First-principles data

r2SCAN+rVV10 run on substrate-free ZrO2 film with a thickness of 8 cation layers, cut parallel to the (011) plane of the polar Pca21 crystal, c-axis polarization, 1 H2O added to each side of the slab, in-plane cell area 38 Å² (remark: not checked against measurements; it may have no barrier to the lower form; only metastable) finished: average cation–OH bond length for 2-fold coordinated OH on the negative polar surface = 2.22 Å, mean net charge from Bader analysis of OH with 2 cation neighbours on the polarisation's negative face = -0.71 e
harmonic transition-state theory on RPBE//rev-vdW-DF2 run on breakup of surface-bound SiCl3 into an adsorbed SiCl2 fragment and one chlorine adatom on the scandium/silicon-terminated (010) face of ScSi (c the shortest axis, b the longest) (remark: the program warned about an electronic state; the saddle has no imaginary mode on a rigid slab; the barrier may be too low, as DFT didn't follow the whole path) finished: log10(k_f/s⁻¹) at 200 °C = 12.2, log10(k_f/s⁻¹) at 300 °C = 12.2, log10(k_f/s⁻¹) at 400 °C = 12.3, common logarithm of the rate constant of the back reaction in s⁻¹ per site, at 300 °C and unit coverages = 2.0
ωB97M-V//PBE0-D3(BJ) run on the gas-phase reaction SnCl3(OEt) → SnCl2(OEt) + Cl finished: bond-breaking enthalpy at 298 K = 353.4 kJ mol⁻¹, Δ_rG (298 K, 1 bar) = 312 kJ mol⁻¹, Δ_rG (500 K, 1 bar) = 283 kJ mol⁻¹, Δ_rG (700 K, 1 bar) = 254 kJ mol⁻¹
HISS run on Ga substituting for Al near the a-Al2O3/a-InGaZn4O7 interface, 4-coordinated site (all O) in amorphous Al2O3, 5.2 Å away from interface 1 (remark: one site in one model; shallow levels aren't counted) finished: stable charge q between the valence and conduction band edges of a-InGaZn4O7 = 0.00 e